Computed values

With PBEsol ΔSCF on r²SCAN+rVV10 geometries, we obtain for a C atom (bonded to 2 H and 2 C, and to Mo of the surface) of intact adsorbed butanal on bare Mo(110) surface (coverage 0.89 per nm²) (remark: its lab check passed, but had no case like this) a core-level C 1s binding energy (from the Fermi level, calibrated to one measured line) of 285.12 eV. With HSE06 ΔSCF on r²SCAN+rVV10 geometries, we obtain for a C atom (in C4H13N2Si; bonded to 3 H and N; one of 4 alike) of the adsorbed product of the step N-H* + SiH(NMe2)3 → N-SiH(NMe2)2* + HNMe2 on NH2- and NH-covered beta-phase Si3N4(0001) (6.0 and 6.0 per nm², respectively) (coverage 0.67 per nm²) (remark: its lab check passed, but had no case like this; the product may have lower forms) a core-level C 1s binding energy (from the vacuum level of the adsorbate-free surface, calibrated to one measured line) of 290.24 eV. With r²SCAN ΔSCF on r²SCAN+rVV10 geometries, we obtain for a C atom (bonded to H, 2 C and Ru; C-C 1.42 to 1.43 Å, C-Ru 2.22 Å; one of 3 alike) of intact adsorbed Ru(EtCp)2 on bare RuAl (110) substrate (coverage 1.00 per nm²) (remark: its lab check passed, but had no case like this; partly dissociated, with a bond stretched by over 18%; at best metastable, as a reacted form is lower; a charge-transfer final state, so the main line may lie higher) a core-level C 1s binding energy (from the Fermi level, calibrated to one measured line) of 284.86 eV. With HSE06 ΔSCF on r²SCAN+rVV10 geometries, we obtain for a C atom (in C4H10Ga; bonded to 3 H and C; one of 2 alike) of reacted GaEt3 (split into C4H10ClGa (with Cl from the slab, with no bond to the surface) and C2H5 (on Si)) on Cl-terminated Si(100)-(2×1) (one Cl per dimer atom) (coverage 0.85 per nm²) (remark: its lab check passed, but had no case like this; other products may be lower) a core-level C 1s binding energy (from the vacuum level of the adsorbate-free surface, calibrated to one measured line) of 289.54 eV. Calculations on a C atom (in C3H9Si; bonded to 3 H and Si; one of 3 alike) of the adsorbed product of the step Si-H* + SiMe3(NMe2) → Si-SiMe3* + HNMe2 on (0001)-oriented 4H-SiC with all top-layer Si atoms capped 1:1 by H (coverage 1.02 per nm²) with HSE06 ΔSCF on r²SCAN+rVV10 geometries (remark: its lab check passed, but had no case like this; the product may have lower forms) yield a core-level C 1s binding energy (from the vacuum level of the adsorbate-free surface, calibrated to one measured line) of 288.84 eV and a core-level C 1s binding-energy shift (relative to the substrate's own line) of 0.80 eV. With HSE06 ΔSCF on r²SCAN+rVV10 geometries, we obtain for a C atom (in C2H5S; bonded to 3 H and C) of the adsorbed product of the step OH* + EtSH → SEt* + H2O on hydroxyl-terminated α-Al2O3(0001) at a bridging OH coverage of 15.3 nm⁻² (coverage 0.73 per nm²) (remark: its lab check passed, but had no case like this; the product may have lower forms) a core-level C 1s binding energy (from the vacuum level of the adsorbate-free surface, calibrated to one measured line) of 289.16 eV. Calculations on a C atom (in a molecule with no bond to the surface; bonded to H and 2 C; one of 2 alike) of intact adsorbed pyrrole on α-cristobalite SiO2(101) with 4.9 single silanols per nm² (coverage 0.61 per nm²) with PBEsol ΔSCF on r²SCAN+rVV10 geometries (remark: its lab check passed, but had no case like this) yield a core-level C 1s binding energy (from the vacuum level of the adsorbate-free surface, calibrated to one measured line) of 289.96 eV. Calculations on a C atom (bonded to 2 H, C and S) of intact adsorbed EtSH on bare AlN (10-10) substrate (coverage 1.08 per nm²) with PBEsol ΔSCF on r²SCAN+rVV10 geometries (remark: its lab check passed, but had no case like this; at best metastable, as a reacted form is lower) yield a core-level C 1s binding energy (from the vacuum level of the adsorbate-free surface, calibrated to one measured line) of 290.93 eV. Calculations on a C atom (bonded to 3 H and N; one of 4 alike) of intact adsorbed SiMe2(NMe2)2 on bare W(110) surface (coverage 0.88 per nm²) with PBEsol ΔSCF on r²SCAN+rVV10 geometries (remark: its lab check passed, but had no case like this; at best metastable, as a reacted form is lower) yield a core-level C 1s binding energy (from the Fermi level, calibrated to one measured line) of 285.85 eV. With r²SCAN ΔSCF on r²SCAN+rVV10 geometries, we obtain for a C atom (in C5H9O2; bonded to 3 H and C; one of 3 alike) of reacted tBuCOOH (split into C5H9O2 (on Ti) and H (on Ti)) on bare TiN (100) substrate (coverage 0.86 per nm²) (remark: its lab check passed, but had no case like this; other products may be lower; the hole is probably overscreened in this small cell; a charge-transfer final state, so the main line may lie higher) a core-level C 1s binding energy (from the Fermi level, calibrated to one measured line) of 285.82 eV. With HSE06 ΔSCF on r²SCAN+rVV10 geometries, we obtain for a C atom (in C2H6N; bonded to 3 H and N; C-N 1.42 Å) of the adsorbed product of the step Hf(NMe2)4 → Hf(NMe2)3* + NMe2* on wurtzite (B4) ZnO with a bare (10-10) surface (coverage 0.75 per nm²) (remark: its lab check passed, but had no case like this; the product may have lower forms) a core-level C 1s binding energy (from the vacuum level of the adsorbate-free surface, calibrated to one measured line) of 290.38 eV. Calculations on a C atom (in C2H6N; bonded to 3 H and N; C-N 1.46 Å) of the adsorbed product of the step Hf(NMe2)4 → Hf(NMe2)3* + NMe2* on Ru(0001)-p(2×2)-O (θ = 1/4, hcp sites) (coverage 0.99 per nm²) with RPBE ΔSCF on r²SCAN+rVV10 geometries (remark: its lab check passed, but had no case like this; the product may have lower forms) yield a core-level C 1s binding energy (from the Fermi level, calibrated to one measured line) of 285.29 eV. With RPBE ΔSCF on r²SCAN+rVV10 geometries, we obtain for a C atom (bonded to H, O and 2 C) of intact adsorbed iPrOH on bare NiAl (110) substrate (coverage 1.08 per nm²) (remark: its lab check passed, but had no case like this; the hole is probably overscreened in this small cell) a core-level C 1s binding energy (from the Fermi level, calibrated to one measured line) of 286.86 eV. With PBEsol ΔSCF on r²SCAN+rVV10 geometries, we obtain for a C atom (bonded to 3 H and C; one of 8 alike) of gaseous tetraisopropoxozirconium (Zr(OiPr)4) (isolated molecule) (remark: its lab check passed, but lacked some of these elements) a core-level C 1s binding energy (from the vacuum level, calibrated to one measured line) of 290.18 eV and a core-level C 1s binding-energy shift (relative to C bonded to 4 H in gaseous CH4) of -0.66 eV. Calculations on a C atom (bonded to 3 H and N; one of 6 alike) of intact adsorbed HfCp(NMe2)3 on amorphous HfO2 with 6.7 OH groups/nm² (coverage 0.84 per nm²) with HSE06 ΔSCF on r²SCAN+rVV10 geometries (remark: its lab check passed, but had no case like this; one small patch, and a learned potential made the glass; at best metastable, as a reacted form is lower; a bond of the surface opens) yield a core-level C 1s binding energy (from the vacuum level of the adsorbate-free surface, calibrated to one measured line) of 290.24 eV. Calculations on a C atom (in C4H9O; bonded to 3 H and C) of reacted butanal (turned into C4H9O (with H from the slab, on Si)) on Si0.5Ge0.5(100)-(2×1), with one H on each dimer atom (coverage 0.82 per nm²) with r²SCAN ΔSCF on r²SCAN+rVV10 geometries (remark: one random arrangement of the alloy; other products may be lower) yield a core-level C 1s binding energy (from the vacuum level of the adsorbate-free surface, calibrated to one measured line) of 289.42 eV.